{"compound": "Sc2GaAlO6", "space_group": "R3", "method": "DFT-r2SCAN", "volume [Å³/atom]": 10.2}
{"compound": "tantalum disilicide (TaSi2)", "system": "(0001) slab, ~9 Å thick", "method": "DFT (LDA)", "DOS near EF (about ±0.2 eV) [states/eV per atom]": 0.800}
{"compound": "Ta2Se3Te", "space_group": "P3m1", "system": "As at the Se position (site 2 of 6), 1 of 18 replaced", "method": "PET-MAD-S 1.6 (machine-learned potential)", "remark": "doubtful: it includes the strain energy of another functional's geometry", "substitution energy [eV]": 0.90}
{"compound": "distrontium cuprate (Sr2CuO3)", "space_group": "Immm", "system": "(0 0 1) slab, film 6.3 angstroms in thickness", "method": "PBEsol+D3(BJ)", "work function Φ [eV]": 2.17}
{"compound": "GaBNAs", "space_group": "P-6m2", "method": "MACE-MPA-0+D3(BJ) (machine-learned potential)", "volume [Å³/atom]": 15.1}
{"compound": "6H-cadmium iodide", "space_group": "P-3m1", "system": "ultrathin sheet, number of layers: 1", "method": "PET-OMat-S+D3(BJ) (machine-learned potential)", "energy of cleavage [J/m2]": 0.21}
{"compound": "Ge3Si3N8", "space_group": "Pm", "system": "neutral N-site vacancy (site 6 of 8), 28-site supercell, all Δμ = 0 relative to the elemental phases", "method": "DFT-PBE", "remark": "doubtful: it includes the strain energy of another functional's geometry", "defect formation enthalpy ΔHf [eV]": 4.23}
{"compound": "Hg4Te3Se", "space_group": "P-43m", "method": "rSCAN", "remark": "doubtful: it includes the strain energy of another functional's geometry", "ΔH_mix relative to HgTe (F-43m) and HgSe (F-43m) [meV per atom]": 8.478}
{"compound": "Si2GeSn", "space_group": "P-6m2", "system": "Pb substituting for Sn, 1 in 8", "method": "DFT-r2SCAN", "DOS near EF (about ±0.4 eV) [states/eV per atom]": 0.102}
{"compound": "stishovite (SiO2)", "space_group": "P42/mnm", "system": "(100) surface, 4.2 Å film", "observed": "SiO2 (amorphous): electron affinity 0.9 eV (300 K, approximate)", "method": "DFT-PBEsol", "electron affinity (EA) [eV]": 4.35}
{"compound": "Ba2OTe", "space_group": "C2/m", "system": "neutral Te-site vacancy, +0.75% biaxial strain in the (11-20) plane of the ordered structure, 36-atom supercell", "method": "DFT-PBE", "average nearest-neighbor outward relaxation at the defect site [Å]": 0.008, "greatest distance moved by any host atom [Å]": 0.181}
{"compound": "(1 0 0)-oriented ZrPtSi2 surface", "space_group": "Pmn21", "system": "film 4.1 angstroms in thickness", "method": "DFT-PBEsol", "surface energy [J/m2]": 1.48}
{"compound": "Rh2O3", "space_group": "R-3c", "system": "(0001) surface, 18.7 Å film", "method": "DFT-PBEsol", "remark": "doubtful: it includes the strain energy of another functional's geometry", "surface energy [J/m2]": 1.50}
{"compound": "CdZnSe2", "space_group": "R3m", "method": "PET-OMAD-S+D3(BJ) (machine-learned potential)", "formation energy [eV/atom]": -0.52}
{"compound": "AlIn3N4", "space_group": "P-43m", "method": "DFT (LDA)", "remark": "doubtful: it includes the strain energy of another functional's geometry", "ΔH_mix relative to InN (F-43m) and AlN (F-43m) [meV per atom]": 30.42}
{"compound": "(11-20)-oriented anti-CdI2-type tantalum hemicarbide surface", "system": "film 4.6 angstroms in thickness", "method": "DFT-PBE", "work function Φ [eV]": 3.71}